Calculated properties

According to r2SCAN+rVV10 with HSE06 band edges, a MoTe2/ZrNCl van der Waals heterostructure (remark: this method failed a lab check: barrier for holes) has a VBM of ZrNCl relative to MoTe2 of -2.375 eV.

According to r²SCAN, the interface between BePd and Si(111) has an interfacial energy of 0.38 J/m2.

According to dielectric-dependent PBE0, an a-La0.5Mg0.5O0.91N0.23/GaN stack (remark: a learned potential made the glass) has a theoretical gate dielectric bandgap of 3.403 eV.

According to r2SCAN+rVV10, the Cu(001)–β-silicon nitride-type Si3N4(10−10) interface has an interfacial separation of 1.73 Å.

According to r2SCAN+rVV10, Pbcn FeAl3Si2(100) on Pnma SrIn2O4(100) has a d_min (film–substrate) of 1.70 Å and an interface dipole barrier of 0.83 eV.

At the r²SCAN level, Ta on CdS(000-1) shows an interfacial energy of -0.41 J/m2.

According to r2SCAN+rVV10 with HSE06 band edges, the ferroelectric orthorhombic HfO2(100)/triclinic CaGe2O5(100) interface has a VBM of HfO2 relative to CaGe2O5 of 0.14 eV and a CBM of HfO2 relative to CaGe2O5 of 1.51 eV.

According to r²SCAN, Pb in place of Ge or Si at the interface of Ge on Si(111) (1.95×10¹⁴ per cm²) has an energy change on moving the impurity from the main interface site to a substitutional site in the germanium interior of 0.10 eV.